Calculated properties

When tin diffusion by exchange with a vacancy in RuAl (ruthenium aluminide) [Pm-3m] (on the Ru sublattice, in a pair with one Ru vacancy) is calculated with PBEsol on r2SCAN geometries (remark: not checked against measurements; may not be converged with the cell's size), the solute–vacancy binding energy (positive = attractive) is 0.23 eV.
When Cu migration by the vacancy mechanism in Ta2AlC [P63/mmc] (on Al's site, paired with a vacancy of Al) is calculated with RPBE on r2SCAN geometries (remark: not checked against measurements), the solute–vacancy binding energy (positive = attractive) is -0.12 eV.
We ran r2SCAN on palladium diffusion by exchange with a vacancy in CuAl2 (copper dialuminide) [I4/mcm] (on the Al sublattice, in a pair with one Al vacancy) (remark: not checked against measurements) and found that its solute–vacancy binding energy (positive = attractive) is 0.13 eV.
We ran RPBE on r2SCAN geometries on manganese diffusion by exchange with a vacancy in Al3Sc (scandium trialuminide) [Pm-3m] (on the Al sublattice, in a pair with one Al vacancy) (remark: not checked against measurements) and found that its solute–vacancy binding energy (positive = attractive) is -0.06 eV.
When Si migration by the vacancy mechanism in Ti2CN [I41/amd] (an ordered alloy, on Ti's site, paired with a vacancy of Ti) is calculated with r2SCAN (remark: not checked against measurements), the solute–vacancy binding energy (positive = attractive) is 0.37 eV.
We ran PBEsol on r2SCAN geometries on cobalt diffusion by exchange with a vacancy in TaN (tantalum nitride) [P-6m2] (on the Ta sublattice, in a pair with one Ta vacancy) (remark: not checked against measurements) and found that its solute–vacancy binding energy (positive = attractive) is 0.42 eV.
When cobalt diffusion by exchange with a vacancy in NbN (niobium nitride) [P-6m2] (on the Nb sublattice, in a pair with one Nb vacancy) is calculated with optB86b-vdW on r2SCAN geometries (remark: not checked against measurements), the solute–vacancy binding energy (positive = attractive) is 0.78 eV.
We ran optB86b-vdW on r2SCAN geometries on silver diffusion by exchange with a vacancy in WC (tungsten carbide) [P-6m2] (on the W sublattice, in a pair with one W vacancy) (remark: not checked against measurements) and found that its solute–vacancy binding energy (positive = attractive) is 1.03 eV.
We ran optB86b-vdW on r2SCAN geometries on Ti migration by the vacancy mechanism in Ta2N [P-31m] (on Ta's site, paired with a vacancy of Ta) (remark: not checked against measurements) and found that its solute–vacancy binding energy (positive = attractive) is 0.00 eV.
When Fe migration by the vacancy mechanism in NiSi [Pnma] (on Ni's site, paired with a vacancy of Ni, axes b < a < c) is calculated with r2SCAN (remark: not checked against measurements), the solute–vacancy binding energy (positive = attractive) is 0.06 eV.
We ran optB86b-vdW on r2SCAN geometries on Cu migration by the vacancy mechanism in Nb2N [P-31m] (on Nb's site, paired with a vacancy of Nb) (remark: not checked against measurements) and found that its solute–vacancy binding energy (positive = attractive) is 0.17 eV.
We ran optB86b-vdW on r2SCAN geometries on copper diffusion by exchange with a vacancy in Mo2C (dimolybdenum carbide) [Pbcn] (substituting for Mo, with an Mo vacancy partner, cell setting a < c < b) (remark: not checked against measurements) and found that its solute–vacancy binding energy (positive = attractive) is 0.30 eV.